HgAgTlCl<sub>5</sub> (C2/c, No. 15)
functional: r2SCAN+rVV10
mean atomic volume: 28 A^3/atom

CaSr<sub>5</sub>Se<sub>6</sub> (C2/m, No. 12)
functional: r2SCAN+rVV10
band-gap shift per unit pressure: -45.1 meV/GPa
theoretical change in band gap per unit volumetric strain: 2.15 eV
theoretical direct band gap deformation potential ∂E<sub>g</sub>,dir/∂ln V: 1.43 eV
hydrostatic bulk modulus: 47.7 GPa

ReEr<sub>2</sub>B<sub>6</sub> (Pbam, No. 55)
functional: r²SCAN
average Bader volume per Er atom: 12.8 Å³
average Bader volume per Re atom: 15.2 Å³
average Bader volume per B atom: 9.0 Å³

ErK<sub>3</sub>Sb<sub>2</sub>O<sub>6</sub> (P-3m1, No. 164)
functional: r²SCAN
3p-projected electron count per K site in the occupied bands: 6.0
potassium 3p band centre (filled states only, valence band top at zero): -12.39 eV
5d-projected electron count per Er site in the occupied bands: 1.3
erbium 5d band centre (filled states only, valence band top at zero): -2.70 eV
5s-projected electron count per Sb site in the occupied bands: 1.3
antimony 5s band centre (filled states only, valence band top at zero): -6.38 eV

LaMgRh (Pnma)
functional: r²SCAN
L* (CIELAB colour): 78
a* value: -1
CIELAB b* (+ yellow, − blue): -1
metric chroma C*<sub>ab</sub>: 1

Tc<sub>2</sub>TlLiO<sub>8</sub> (C2/m, No. 12)
functional: r²SCAN
effective electron mass in the b direction: 1.8 m_e
effective electron mass at 22° to the [10−1] direction: 1.8 m_e
effective electron mass at 15° to the [101] direction: 2.0 m_e

InZn<sub>2</sub>ZrHf (Amm2, No. 38)
functional: r²SCAN
unscreened Drude ħω_p: 3.50 eV
smallest principal Drude plasma energy ħω_p: 3.17 eV
first (lowest) plasmon energy: 14.51 eV
total solar absorptance of an opaque surface: 46 %
visible light transmittance of a 10 nm film: 23 %
spectral extent of optical hyperbolicity: 0.00 eV

As2S3 (R-3m)
functional: r2SCAN+rVV10
average Bader volume per As atom: 15.4 Å³
average Bader volume per S atom: 23.7 Å³